Relaxed structures from a DFT study of P on Se's site in ZnSe (F-43m)

They can include metastable forms and reference structures, such as a clean host or a free molecule. Learned potentials proposed many of the starting structures, and made any amorphous part.

A periodic cell (PSe127Zn128, charge +1), relaxed in DD-r2SCAN (15.6% exact exchange):
256
Lattice="-11.328 11.328 11.328 11.328 -11.328 11.328 11.328 11.328 -11.328" pbc="T T T"
Zn 8.538 11.329 -8.518
Se 12.734 9.867 -7.096
Zn 8.487 14.162 -5.668
Zn 5.656 16.99 -5.654
Zn 8.171 8.766 -5.394
Se 12.734 7.063 -4.292
Se 9.931 9.899 -4.261
Se 7.074 12.735 -4.254
Se 15.639 4.25 -4.207
Se 7.043 7.033 -4.235
Se 4.237 15.581 -4.227
Zn 5.661 2.837 -2.834
Zn 17.032 2.822 -2.798
Zn 8.538 5.642 -2.831
Zn 14.165 5.66 -2.85
Zn 11.341 8.449 -2.832
Zn 5.625 8.492 -2.804
Zn 2.83 11.344 -2.815
Zn 8.491 11.337 -2.823
Zn 5.661 14.162 -2.826
Zn 2.816 16.992 -2.792
Se 4.255 1.423 -1.418
Se 9.915 1.434 -1.433
Se 15.583 1.414 -1.409
Se 21.243 1.399 -1.398
Se 1.403 4.24 -1.397
Se 7.085 4.257 -1.431
Se 12.748 4.253 -1.429
Se 4.227 7.076 -1.401
Se 9.912 7.075 -1.415
Se 1.409 9.939 -1.393
Se 7.074 9.906 -1.425
Se 12.741 9.896 -1.436
Se 9.919 12.733 -1.427
Se 4.242 12.757 -1.403
Se 1.374 15.62 -1.339
Zn 5.704 0.033 -0.01
Zn 11.32 0.016 -0.009
Zn 16.989 -0.002 0.005
Zn 2.834 2.825 0.005
Zn 8.508 2.848 -0.009
Zn 14.162 2.837 -0.007
Zn -0.002 5.665 0.017
Zn 5.665 5.661 0
Zn 11.339 5.658 0.001
Zn 2.825 8.512 0.015
Zn 8.487 8.492 0.002
Zn 14.155 8.481 -0.01
Zn 5.661 11.333 0.002
Zn 11.322 11.305 -0.011
Zn 2.824 14.177 0.017
Zn 0.012 22.637 0.005
Zn 0.02 11.345 0.062
Zn 0.023 17.077 0.161
Se 1.653 18.462 1.346
Se 4.311 -1.375 1.419
Se 9.913 -1.402 1.411
Se 15.538 -1.396 1.411
Se 1.42 1.402 1.422
Se 7.103 1.441 1.416
Se 12.731 1.435 1.408
Se 18.413 1.401 1.425
Se -1.416 4.246 1.429
Se 4.25 4.245 1.414
Se 15.578 4.246 1.413
Se 9.912 4.261 1.414
Se 1.42 7.083 1.422
Se 7.071 7.082 1.415
Se 12.747 7.074 1.415
Se -1.415 9.914 1.423
Se 4.237 9.933 1.422
Se 9.914 9.895 1.41
Se 7.102 12.729 1.408
Se 4.303 15.561 1.401
Se -1.395 21.195 1.424
Se 1.374 12.821 1.46
P -1.126 16.169 2.009
Zn 0.14 19.762 2.7
Zn 5.704 -2.816 2.831
Zn 11.315 -2.819 2.835
Zn 16.896 -2.833 2.832
Zn 2.837 -0.018 2.828
Zn 8.509 0.016 2.832
Zn 14.128 0.02 2.832
Zn 0.011 2.833 2.826
Zn 5.663 2.83 2.832
Zn 11.326 2.848 2.833
Zn 16.993 2.831 2.83
Zn 2.84 5.665 2.831
Zn 8.488 5.666 2.832
Zn 14.168 5.663 2.833
Zn 0.01 8.497 2.839
Zn 5.656 8.506 2.831
Zn 11.322 8.478 2.832
Zn 8.506 11.314 2.833
Zn 2.816 11.367 2.832
Zn 5.7 14.148 2.832
Zn 2.94 16.995 2.835
Zn -2.789 11.325 2.86
Zn 0.023 14.321 2.918
Se -1.13 17.85 3.69
Se 18.371 -1.404 4.201
Se -1.416 1.417 4.243
Se 4.248 1.406 4.247
Se 15.555 1.431 4.245
Se 1.419 4.247 4.242
Se -1.417 7.083 4.236
Se 4.25 7.084 4.248
Se 1.421 9.925 4.242
Se 7.102 9.888 4.247
Se 4.311 12.704 4.244
Se -1.389 12.777 4.239
Se 4.311 -4.231 4.265
Se 9.914 -4.243 4.254
Se 15.516 -4.241 4.255
Se 7.105 -1.399 4.257
Se 12.725 -1.397 4.257
Se 9.915 1.434 4.255
Se 7.074 4.25 4.251
Se 18.399 4.247 4.25
Se 12.747 4.254 4.251
Se 9.911 7.067 4.251
Se 12.726 9.889 4.259
Se 9.912 12.731 4.253
Se 1.653 15.506 4.302
Zn 0.013 0 5.618
Zn 2.827 2.822 5.649
Zn -0.006 5.664 5.647
Zn 0.14 16.86 5.602
Zn 5.704 -5.666 5.68
Zn 11.315 -5.661 5.677
Zn 16.896 -5.664 5.664
Zn 2.856 -2.842 5.654
Zn 8.507 -2.824 5.672
Zn 14.118 -2.812 5.684
Zn 5.671 0.001 5.664
Zn 11.324 0.028 5.679
Zn 16.953 0.028 5.661
Zn 8.492 2.84 5.664
Zn 14.153 2.847 5.68
Zn 5.666 5.67 5.663
Zn 11.338 5.67 5.666
Zn -2.82 8.506 5.651
Zn 2.834 8.505 5.658
Zn 8.508 8.483 5.674
Zn 14.161 8.489 5.673
Zn -5.666 11.327 5.666
Zn 0.014 11.344 5.659
Zn 5.703 11.296 5.672
Zn 11.32 11.314 5.674
Zn -2.824 14.142 5.658
Zn 2.974 14.083 5.738
Se -1.395 15.584 7.035
Se 9.913 -7.085 7.094
Se 15.538 -7.085 7.1
Se 7.105 -4.239 7.098
Se 12.725 -4.24 7.099
Se 4.255 -1.419 7.077
Se 9.921 -1.404 7.092
Se 15.566 -1.411 7.085
Se 1.413 1.396 7.064
Se 7.08 1.426 7.091
Se 12.737 1.438 7.107
Se -1.414 4.242 7.064
Se 4.228 4.254 7.065
Se 9.913 4.254 7.082
Se -4.226 7.079 7.057
Se 1.398 7.09 7.057
Se 7.083 7.074 7.094
Se 12.749 7.074 7.094
Se -7.075 9.912 7.077
Se -1.413 9.929 7.065
Se 4.253 9.909 7.081
Se 9.915 9.896 7.097
Se 1.44 12.738 7.088
Se 7.095 12.733 7.092
Se -4.254 12.752 7.074
Zn 11.32 -8.505 8.512
Zn 8.509 -5.665 8.512
Zn 14.128 -5.664 8.516
Zn 5.671 -2.833 8.497
Zn 11.324 -2.817 8.524
Zn 2.832 -0.011 8.485
Zn 8.496 -0.007 8.489
Zn -0.006 2.821 8.473
Zn 5.625 2.837 8.467
Zn 11.348 2.894 8.513
Zn -2.822 5.664 8.483
Zn 2.791 5.663 8.468
Zn 8.539 5.691 8.493
Zn -5.625 8.504 8.465
Zn -0.008 8.505 8.482
Zn 5.662 8.497 8.495
Zn 11.342 8.491 8.512
Zn -8.487 11.339 8.487
Zn -2.825 11.338 8.486
Zn 2.841 11.319 8.507
Zn 8.503 11.318 8.506
Zn 0.012 14.165 8.477
Se 7.103 -7.08 9.937
Se 4.248 -4.25 9.902
Se 9.915 -4.242 9.93
Se 7.08 -1.405 9.922
Se 4.241 1.414 9.91
Se 9.93 1.431 9.927
Se -4.226 4.24 9.897
Se 1.397 4.241 9.896
Se 7.04 4.297 9.898
Se -7.017 7.076 9.872
Se -1.416 7.085 9.9
Se 4.193 7.095 9.876
Se 9.939 7.071 9.946
Se -9.888 9.919 9.906
Se -4.233 9.923 9.901
Se 1.401 9.92 9.906
Se 7.074 9.906 9.92
Zn 8.161 2.553 11.049
Zn 8.508 -8.506 11.344
Zn 5.663 -5.665 11.326
Zn 8.492 -2.833 11.337
Zn 5.625 -0.029 11.333
Zn -2.824 2.826 11.322
Zn 2.792 2.815 11.311
Zn -5.628 5.663 11.316
Zn -0.014 5.663 11.317
Zn 5.547 5.681 11.303
Zn -2.823 8.505 11.32
Zn 2.8 8.505 11.324
Zn 8.504 8.489 11.311
Zn -8.354 8.57 11.251
Se 7.074 -4.246 12.746
Se 1.397 1.399 12.738
Se -1.415 4.244 12.74
Se 4.195 4.24 12.737
Se -4.227 7.085 12.74
Se 1.393 7.086 12.739
Se 6.955 7.126 12.683
Se 4.228 -1.431 12.751
Se 7.04 1.402 12.794
Zn 8.058 5.408 13.904
Zn 8.488 -5.664 14.162
Zn 5.665 -2.833 14.167
Zn 2.791 -0.028 14.159
Zn -0.014 2.821 14.159
Zn 5.547 2.806 14.177
Zn -2.823 5.665 14.161
Zn 2.779 5.661 14.158
Se 4.25 -4.248 15.581
Se 7.083 -1.402 15.57
Se 4.193 1.38 15.591
Se -4.227 4.243 15.581
Se 1.393 4.243 15.582
Se 6.954 4.187 15.622
Zn -2.823 2.823 17.001
Zn 2.8 2.828 17.002
Se 1.401 1.41 18.416

A periodic cell (PSe127Zn128, net moment 1 μB), relaxed in DD-r2SCAN (15.6% exact exchange):
256
Lattice="-11.328 11.328 11.328 11.328 -11.328 11.328 11.328 11.328 -11.328" pbc="T T T"
Se 9.914 9.911 -9.909
Zn 11.331 8.494 -8.492
Zn 8.513 11.322 -8.473
Se 9.912 7.078 -7.079
Se 7.078 9.91 -7.077
Zn 5.666 5.664 -5.666
Zn 11.328 5.662 -5.663
Zn 8.497 8.494 -5.661
Zn 5.664 11.329 -5.66
Zn 8.494 14.158 -5.672
Se 9.911 4.247 -4.247
Se 15.586 4.248 -4.236
Se 7.079 7.079 -4.247
Se 12.744 7.078 -4.246
Se 4.248 9.912 -4.247
Se 9.912 9.908 -4.244
Se 7.08 12.744 -4.247
Se 4.244 15.576 -4.244
Zn 5.664 2.831 -2.832
Zn 17.006 2.838 -2.817
Zn 2.836 5.668 -2.836
Zn 8.495 5.663 -2.831
Zn 14.158 5.664 -2.829
Zn 5.663 8.497 -2.83
Zn 11.327 8.494 -2.829
Zn 2.832 11.328 -2.83
Zn 8.495 11.328 -2.831
Zn 5.664 14.16 -2.831
Zn 2.829 16.992 -2.829
Se 4.249 1.416 -1.415
Se 15.585 1.424 -1.408
Se 7.079 4.248 -1.415
Se 12.742 4.246 -1.415
Se 1.426 4.258 -1.422
Se 4.249 7.081 -1.415
Se 9.91 7.079 -1.414
Se 1.416 9.914 -1.415
Se 7.079 9.912 -1.414
Se 4.247 12.744 -1.414
Se 1.414 15.575 -1.414
Zn 0.022 -0.005 0.018
Zn 5.664 0 0
Zn 17.005 0.013 0.006
Zn 2.823 2.831 -0.002
Zn 8.495 2.83 -0.001
Zn 14.158 2.837 0.005
Zn 19.815 2.823 -0.005
Zn 5.66 5.662 0.003
Zn 11.326 5.664 0.002
Zn 2.815 8.479 0
Zn 8.494 8.495 0.001
Zn -0.003 11.325 0.003
Zn 5.657 11.322 0.002
Zn 2.831 14.158 0.001
Zn 8.494 14.159 0
Zn -0.001 16.991 0.002
Se 9.911 -1.416 1.415
Se 15.586 -1.406 1.416
Se 1.426 1.409 1.425
Se 7.079 1.417 1.416
Se 12.742 1.416 1.415
Se 18.43 1.438 1.444
Se 4.243 4.248 1.416
Se 9.909 4.249 1.417
Se 15.575 4.251 1.419
Se 1.387 7.052 1.397
Se 7.078 7.081 1.418
Se 12.742 7.081 1.417
Se -1.417 9.908 1.416
Se 4.237 9.902 1.415
Se 9.91 9.912 1.416
Se 1.416 12.742 1.418
Se 7.076 12.741 1.415
Se -1.416 15.574 1.417
Se 4.248 15.575 1.416
Se 1.416 18.406 1.417
P -1.367 4.298 1.465
Zn -0.084 2.841 2.748
Zn 5.666 -2.834 2.832
Zn 11.328 -2.831 2.831
Zn 16.994 -2.833 2.832
Zn 2.837 -0.005 2.836
Zn 8.495 0.001 2.831
Zn 14.158 0.003 2.832
Zn 5.66 2.835 2.83
Zn 11.326 2.833 2.832
Zn 2.809 5.658 2.826
Zn 8.494 5.666 2.835
Zn 14.158 5.667 2.836
Zn -0.007 8.474 2.826
Zn 5.657 8.493 2.834
Zn 11.326 8.497 2.833
Zn -2.83 11.325 2.83
Zn 2.829 11.322 2.834
Zn 8.493 11.327 2.832
Zn 0.002 14.159 2.835
Zn 5.663 14.158 2.832
Zn -2.831 16.991 2.832
Zn 2.832 16.99 2.833
Zn 16.986 2.85 2.855
Se 4.249 -4.251 4.249
Se 9.912 -4.247 4.247
Se 15.577 -4.247 4.246
Se 7.079 -1.415 4.248
Se 12.744 -1.414 4.246
Se 4.249 1.416 4.249
Se 9.91 1.418 4.247
Se 1.385 4.228 4.217
Se 7.078 4.25 4.249
Se 12.742 4.249 4.249
Se -1.437 7.05 4.218
Se 4.236 7.074 4.242
Se -4.248 9.913 4.249
Se 1.409 9.901 4.242
Se -1.415 12.742 4.249
Se -4.247 15.575 4.247
Se 1.419 -1.42 4.252
Se -1.407 1.409 4.258
Se 15.573 1.415 4.251
Se -4.256 4.257 4.258
Se 9.909 7.085 4.253
Se 7.076 9.913 4.251
Se 4.248 12.741 4.251
Se 1.42 15.574 4.253
Zn 2.813 2.832 5.646
Zn -0.007 5.658 5.641
Zn -2.833 8.478 5.646
Zn 5.666 -5.664 5.664
Zn 11.331 -5.661 5.663
Zn 2.833 -2.835 5.666
Zn 8.497 -2.829 5.663
Zn 14.161 -2.83 5.662
Zn 0.003 -0.004 5.669
Zn 5.663 0.001 5.665
Zn 11.327 0.003 5.662
Zn 8.494 2.833 5.663
Zn 14.158 2.833 5.667
Zn -5.669 5.667 5.669
Zn 5.657 5.665 5.661
Zn 11.326 5.665 5.665
Zn 2.829 8.494 5.662
Zn 8.494 8.502 5.67
Zn -5.663 11.328 5.665
Zn 0.001 11.322 5.661
Zn 5.666 11.331 5.67
Zn -2.832 14.158 5.663
Zn 2.838 14.159 5.671
Se 9.914 -7.077 7.08
Se 7.078 -4.246 7.079
Se 12.747 -4.244 7.076
Se 4.248 -1.416 7.081
Se 9.912 -1.412 7.077
Se 1.416 1.417 7.081
Se 7.079 1.418 7.08
Se 12.743 1.416 7.081
Se -1.417 4.248 7.075
Se 4.236 4.247 7.069
Se 9.91 4.248 7.081
Se -4.248 7.08 7.081
Se 1.409 7.074 7.069
Se 7.076 7.082 7.081
Se 12.741 7.081 7.082
Se -7.08 9.912 7.08
Se -1.418 9.901 7.069
Se 4.248 9.913 7.081
Se 9.911 9.923 7.091
Se -4.247 12.743 7.08
Se 1.418 12.741 7.081
Se 7.087 12.752 7.09
Se -7.077 15.576 7.077
Zn 11.35 -8.478 8.492
Zn 8.513 -5.641 8.492
Zn 5.664 -2.828 8.497
Zn 11.331 -2.827 8.492
Zn 2.832 0.001 8.496
Zn 8.495 0.001 8.496
Zn -0.003 2.835 8.493
Zn 5.656 2.833 8.489
Zn 11.326 2.831 8.497
Zn -2.83 5.662 8.493
Zn 2.828 5.665 8.49
Zn 8.493 5.663 8.495
Zn -5.663 8.496 8.496
Zn 0.001 8.493 8.49
Zn 5.666 8.501 8.499
Zn 11.327 8.495 8.499
Zn -8.493 11.329 8.497
Zn -2.831 11.321 8.489
Zn 2.837 11.331 8.499
Zn 8.501 11.342 8.511
Zn -0.001 14.158 8.495
Se 9.938 -9.888 9.937
Se 7.104 -7.054 9.937
Se 4.245 -4.246 9.911
Se 9.921 -4.238 9.906
Se 1.415 -1.415 9.912
Se 7.08 -1.415 9.913
Se -1.417 1.417 9.912
Se 4.247 1.418 9.912
Se 9.911 1.416 9.913
Se -4.248 4.248 9.912
Se 1.416 4.25 9.91
Se 7.076 4.247 9.908
Se -7.08 7.079 9.912
Se -1.415 7.08 9.91
Se 4.248 7.082 9.909
Se 9.91 7.079 9.913
Se -9.91 9.91 9.911
Se -4.247 9.912 9.912
Se 1.418 9.913 9.909
Se 7.087 9.922 9.92
Se -1.418 12.74 9.909
Zn 11.246 -5.745 11.34
Zn 5.658 -5.641 11.346
Zn 2.83 -2.829 11.33
Zn 8.494 -2.84 11.326
Zn -0.002 0.001 11.327
Zn 5.663 0.001 11.328
Zn 2.83 2.833 11.326
Zn 8.494 2.831 11.327
Zn -5.664 5.663 11.327
Zn 0.002 5.666 11.327
Zn 5.662 5.663 11.326
Zn -8.494 8.495 11.33
Zn -2.832 8.495 11.327
Zn 2.837 8.502 11.327
Zn 8.5 8.494 11.333
Zn -0.001 11.327 11.326
Se 4.244 -1.412 12.744
Se 1.414 1.418 12.743
Se 7.08 1.416 12.744
Se -1.416 4.249 12.742
Se 4.248 4.248 12.743
Se -4.247 7.078 12.743
Se 1.42 7.085 12.742
Se 7.08 7.079 12.743
Se -7.076 9.908 12.744
Se 7.072 -4.237 12.753
Zn 8.505 -5.747 14.076
Zn 5.659 -2.827 14.164
Zn 2.829 0.003 14.16
Zn -0.001 2.833 14.159
Zn 5.664 2.831 14.159
Zn -2.831 5.664 14.159
Zn 2.832 5.665 14.159
Se 4.243 -4.244 15.58
Se 1.413 -1.414 15.577
Se -1.418 1.416 15.575
Se 4.248 1.416 15.576
Se -4.248 4.246 15.575
Se 1.416 4.249 15.575
Zn 2.829 -2.83 16.994
Zn -0.001 0.003 16.992
Zn -2.828 2.837 16.991
Zn 2.834 2.833 16.991
Se 1.417 1.415 18.407

A periodic cell (PSe127Zn128, charge -1), relaxed in DD-r2SCAN (15.6% exact exchange):
256
Lattice="-11.328 11.328 11.328 11.328 -11.328 11.328 11.328 11.328 -11.328" pbc="T T T"
Se 9.911 9.922 -9.912
Zn 11.324 8.508 -8.5
Zn 8.494 11.355 -8.494
Se 9.912 7.082 -7.081
Se 7.08 9.913 -7.081
Zn 5.662 5.663 -5.663
Zn 11.327 5.667 -5.665
Zn 8.494 8.501 -5.665
Zn 5.664 11.329 -5.665
Zn 8.494 14.158 -5.691
Se 4.248 4.249 -4.249
Se 9.911 4.248 -4.248
Se 15.574 4.247 -4.249
Se 7.08 7.08 -4.248
Se 12.744 7.08 -4.247
Se 4.247 9.912 -4.247
Se 9.913 9.911 -4.247
Se 7.081 12.745 -4.25
Se 4.246 15.577 -4.247
Zn 5.658 2.83 -2.83
Zn 11.33 2.833 -2.83
Zn 17.002 2.842 -2.821
Zn 2.82 5.654 -2.821
Zn 8.493 5.663 -2.831
Zn 14.164 5.666 -2.83
Zn 5.66 8.493 -2.829
Zn 11.326 8.497 -2.833
Zn 2.829 11.324 -2.829
Zn 8.494 11.329 -2.837
Zn 5.665 14.158 -2.837
Zn 2.832 16.991 -2.833
Se 4.245 1.417 -1.415
Se 9.912 1.417 -1.414
Se 15.576 1.415 -1.416
Se 21.227 1.42 -1.411
Se 7.077 4.249 -1.414
Se 12.746 4.248 -1.414
Se 18.412 4.236 -1.411
Se 1.411 4.261 -1.411
Se 4.246 7.081 -1.416
Se 9.911 7.079 -1.414
Se 1.416 9.911 -1.417
Se 7.08 9.912 -1.416
Se 4.248 12.744 -1.416
Se 1.414 15.576 -1.414
Zn 0.001 0.028 -0.001
Zn 5.658 0.001 -0.002
Zn 11.33 0.001 0.001
Zn 17.002 0.011 0.01
Zn 2.803 2.831 -0.001
Zn 8.492 2.833 0.001
Zn 14.172 2.836 0.005
Zn 5.65 5.66 0.004
Zn 11.33 5.664 0.001
Zn 2.82 8.486 0.01
Zn 8.493 8.495 0.001
Zn -0.005 11.316 0.004
Zn 5.663 11.327 0.001
Zn 2.83 14.158 0.001
Zn -0.001 16.995 0.001
Zn -0.097 5.568 0.096
Se 4.249 -1.417 1.418
Se 9.911 -1.416 1.416
Se 1.411 1.42 1.429
Se 7.077 1.417 1.417
Se 12.746 1.417 1.416
Se 18.412 1.42 1.404
P -1.417 4.248 1.416
Se 4.237 4.248 1.416
Se 9.911 4.248 1.416
Se 15.585 4.248 1.417
Se 1.411 7.076 1.404
Se 7.077 7.079 1.416
Se 12.746 7.079 1.417
Se -1.417 9.902 1.416
Se 4.248 9.913 1.415
Se 9.911 9.912 1.416
Se 1.414 12.742 1.416
Se 7.08 12.745 1.416
Se -1.417 15.576 1.416
Se 4.248 15.576 1.416
Se 1.415 18.411 1.417
Zn -0.097 2.928 2.736
Zn -2.737 5.568 2.736
Zn 5.663 -2.831 2.831
Zn 11.327 -2.833 2.835
Zn 16.992 -2.827 2.834
Zn 2.821 0.011 2.822
Zn 8.493 0.001 2.831
Zn 14.164 0.001 2.834
Zn 5.651 2.836 2.828
Zn 11.33 2.832 2.832
Zn 17.019 2.831 2.834
Zn 2.804 5.666 2.834
Zn 8.492 5.664 2.832
Zn 14.172 5.66 2.829
Zn 0.001 8.469 2.834
Zn 5.658 8.495 2.834
Zn 11.33 8.495 2.832
Zn -2.829 11.316 2.828
Zn 2.83 11.323 2.834
Zn 8.496 11.329 2.835
Zn -0.001 14.157 2.832
Zn 5.664 14.161 2.835
Zn -2.832 16.995 2.832
Zn 2.83 16.995 2.831
Se 4.248 -4.248 4.248
Se 15.575 -4.248 4.248
Se 1.416 -1.415 4.249
Se 7.08 -1.416 4.248
Se 12.743 -1.416 4.248
Se -1.404 1.42 4.244
Se 4.246 1.415 4.249
Se 9.911 1.417 4.247
Se 15.577 1.417 4.247
Se 1.411 4.235 4.244
Se 7.077 4.248 4.247
Se 12.746 4.249 4.247
Se -4.244 4.261 4.244
Se -1.429 7.076 4.244
Se 4.245 7.079 4.247
Se 9.911 7.079 4.247
Se -4.249 9.911 4.249
Se 1.414 9.911 4.247
Se 7.079 9.912 4.248
Se -1.417 12.742 4.247
Se 4.247 12.744 4.248
Se -4.248 15.576 4.247
Se 1.414 15.576 4.247
Se 9.912 -4.249 4.251
Zn 0.001 5.665 5.637
Zn 5.665 -5.662 5.669
Zn 11.323 -5.668 5.677
Zn 2.829 -2.828 5.662
Zn 8.494 -2.833 5.669
Zn 14.156 -2.835 5.668
Zn -0.01 0.01 5.654
Zn 5.66 0.003 5.661
Zn 11.326 -0.001 5.665
Zn 2.821 2.842 5.653
Zn 8.493 2.833 5.663
Zn 14.164 2.83 5.663
Zn -5.654 5.654 5.654
Zn 5.658 5.666 5.663
Zn 11.33 5.663 5.663
Zn -2.822 8.485 5.654
Zn 2.83 8.495 5.663
Zn 8.496 8.497 5.665
Zn -5.662 11.325 5.662
Zn 0.001 11.323 5.663
Zn 5.666 11.331 5.668
Zn -2.832 14.158 5.663
Zn 2.832 14.161 5.665
Se 9.911 -7.08 7.09
Se 7.08 -4.249 7.082
Se 12.744 -4.247 7.081
Se 4.248 -1.416 7.08
Se 9.912 -1.415 7.079
Se 1.416 1.415 7.079
Se 7.08 1.416 7.08
Se 12.743 1.416 7.08
Se -1.417 4.248 7.07
Se 4.248 4.247 7.081
Se 9.911 4.248 7.08
Se -4.249 7.081 7.079
Se 1.414 7.079 7.078
Se 7.079 7.08 7.08
Se 12.743 7.08 7.081
Se -7.081 9.912 7.08
Se -1.418 9.913 7.082
Se 4.247 9.912 7.081
Se 9.91 9.911 7.079
Se -4.249 12.745 7.081
Se 1.415 12.744 7.08
Se 7.078 12.743 7.082
Zn 11.329 -8.497 8.524
Zn 8.494 -5.662 8.524
Zn 5.665 -2.833 8.497
Zn 11.317 -2.843 8.507
Zn 2.829 0.003 8.493
Zn 8.493 -0.005 8.498
Zn -0.004 2.836 8.484
Zn 5.663 2.833 8.495
Zn 11.326 2.829 8.497
Zn -2.829 5.66 8.484
Zn 2.83 5.666 8.491
Zn 8.496 5.667 8.497
Zn -5.662 8.493 8.493
Zn 0.001 8.495 8.491
Zn 5.666 8.499 8.499
Zn 11.329 8.501 8.497
Zn -8.498 11.329 8.497
Zn -2.831 11.328 8.496
Zn 2.835 11.331 8.499
Zn 8.505 11.339 8.507
Se 9.924 -4.252 9.917
Se 4.249 -4.249 9.914
Se 1.416 -1.416 9.913
Se 7.08 -1.418 9.913
Se -1.416 1.417 9.909
Se 4.248 1.416 9.913
Se 9.912 1.413 9.913
Se -4.247 4.248 9.909
Se 1.414 4.247 9.909
Se 7.08 4.248 9.913
Se -7.081 7.08 9.912
Se -1.417 7.079 9.91
Se 4.247 7.079 9.912
Se 9.911 7.083 9.913
Se -9.914 9.914 9.913
Se -4.249 9.912 9.913
Se 1.415 9.912 9.912
Se 7.078 9.913 9.912
Zn 5.691 -5.662 11.327
Zn 8.494 -2.859 11.327
Zn 2.836 -2.833 11.327
Zn -0.002 0.001 11.326
Zn 5.665 -0.005 11.327
Zn -2.832 2.832 11.325
Zn 2.83 2.833 11.325
Zn 8.496 2.829 11.329
Zn -5.663 5.663 11.325
Zn -0.001 5.663 11.325
Zn 5.664 5.666 11.329
Zn -8.498 8.501 11.326
Zn -2.832 8.495 11.326
Zn 2.832 8.496 11.329
Zn 8.499 8.508 11.332
Zn 8.591 -8.4 11.425
Se 4.246 -1.415 12.746
Se 1.414 1.417 12.744
Se 7.08 1.414 12.745
Se -1.417 4.248 12.744
Se 4.247 4.248 12.744
Se -4.247 7.079 12.744
Se 1.414 7.078 12.744
Se 7.08 7.082 12.744
Se 4.246 9.911 12.743
Se 7.084 -4.252 12.757
Zn 5.674 -2.843 14.151
Zn 2.832 -0.001 14.159
Zn -0.001 2.832 14.163
Zn 5.664 2.829 14.159
Zn -2.832 5.664 14.163
Zn 2.83 5.663 14.163
Se 4.248 -4.247 15.577
Se 1.415 -1.416 15.577
Se -1.417 1.417 15.579
Se 4.247 1.417 15.576
Se -4.248 4.247 15.579
Se 1.414 4.248 15.579
Zn 2.835 -2.834 16.99
Zn 0.001 0.001 16.997
Zn -2.829 2.836 17.005
Zn 2.83 2.83 16.997
Se 1.414 1.417 18.41
